Simulation summary

| Crystal | Space group | System | Method | Remark | Result |
|---|---|---|---|---|---|
| ordered Cd0.5Zn0.5Te | R3m, #160 | - | r2SCAN | - | average volume per atom 31.6 Å³/atom |
| AlGa2As3 | Cmc21, #36 | - | HSE06 | - | computed lowest direct bandgap 1.744 eV |
| Zn3MgSTe3 | Amm2, #38 | -1% uniaxial strain along [100] | r2SCAN | - | average volume per atom 27.2 Å³/atom |
| Ca2Cu2CoO2S2 | I4/mmm | - | r2SCAN | doubtful: it includes the strain energy of another functional's geometry | enthalpy of formation -1.54 eV atom⁻¹ |